[BEEF-vdW] MgCu2In intermetallic, (110) thin film, approximately 11 Å thick, with Au on the outermost Cu sites: workfunction = 4.29 eV
[PBEsol] La3RhAu intermetallic in #63, (1 1 0) facet, slab thickness = 11.7 Å: workfunction = 2.90 eV